Calculated properties

We ran transition-state theory on optB88-vdW//r2SCAN+rVV10 on the reaction SiH2(NEt2)2 → SiH2(NEt2)* + NEt2* (SiH2(NEt2)2 = bis(diethylamino)silane) at a full inhibitor layer of aniline (bound by aniline → C6H6N* + ½ H2; 2.7 per nm²) on clean W(110) (1.48 nm² slab cell, gas phase at 10 Pa) (remark: not checked against measurements; the inhibitors move aside, over an unknown barrier; with estimated vibrations) and found that its log10 of the rate constant of the reaction from the adsorbed state in s⁻¹ (250 °C) is -14.4.